First-principles data

According to Boltzmann transport at a constant relaxation time (r2SCAN's bands fitted to HSE06's, with spin-orbit coupling), BiGeTe3 (R-3, no. 148) (temperature: 900, bands: hse06, doping: 20) has a S (n-type, 10²⁰ cm⁻³, 900 K, constant τ) of -127 μV K⁻¹, an electron m*_cond at n = 10²⁰ cm⁻³ and 900 K of 0.34 m₀, an n-type N_v*K* at 900 K and a carrier density of 10²⁰ cm⁻³ of 1.0, an n-type PF_max (900 K, τ = 10 fs) of 14.6 μW/(cm K²), a maximum n-type power factor along the best axis at 900 K (τ = 10 fs) of 19.8 μW/(cm K²) and a thermoelectric power factor (PF) anisotropy ratio, best/worst axis, with electron doping optimized for the best axis (T = 900 K) of 4.6.